Simulation summary

Calculations on interstitial Ti in amorphous Si4O5N2 (+1 charge state, Fermi level at the middle of the gap, averaged over supercells using the most stable site in each) with DD-PBE0 on r2SCAN geometries (remark: not checked against measurements; a learned potential made the glass) yield a solution energy relative to a free Ti atom of -3.82 eV. Calculations on Si at the Σ11 (113) symmetric tilt grain boundary about [1-10] in bcc W (1 solute atom per 1.00 nm²) with GGA-PBEsol (remark: only its sign in r2SCAN was checked against measurements) yield a Rice-Wang change in work of separation per solute atom, solute at its most stable site on either fracture surface (negative if embrittling) of -0.80 eV.